Simulation summary

According to ωB97M-V/SMD//B3LYP-D4, the third intermediate in breaking the Sc-O bond of the Sc2O3 model cluster ScF2(H2O)-OSc(OH)2(H2O) with HF2⁻ ions in water (3 further explicit waters, etchant at 1 mol/L, a path on which the metal first binds the new group; at this point: with the bond whole and a new group other than water on the metal) has a Wiberg bond index of the Sc–O bond to the leaving group of 0.20, an IAO net charge q(Sc) of the central atom of 1.42 e and a q_IAO(leaving O) of -0.70 e.
At the ωB97M-V/SMD//B3LYP-D4 level, ScCl2(H2O)–OSc(OH)2(H2O) in aqueous solution (starting structure, before any attack on the bond at the dash) shows a Wiberg bond index of the Sc–O bond to the leaving group of 0.55, an IAO net charge q(Sc) of the central atom of 1.25 e, a q_IAO(leaving O) of -0.83 e, a HOMO level of -10.514 eV and a LUMO level (possibly a diffuse orbital) of 0.409 eV.
According to ωB97M-V/SMD//B3LYP-D4, the aqueous-phase TS1 for cleavage of the Sc-O bond of the Sc2O3 cluster model ScF2(H2O)-OSc(OH)2(H2O) by H2O2, with the O-O bond of H2O2 conserved (3 further explicit waters, etchant at 1 mol/L, a path on which the metal first binds the new group; at this point: Sc-O forms) has a Wiberg bond index of the Sc–O bond to the leaving group of 0.45, an IAO net charge q(Sc) of the central atom of 1.44 e, a q_IAO(leaving O) of -0.85 e and a Wiberg index of the developing Sc···O bond of 0.10.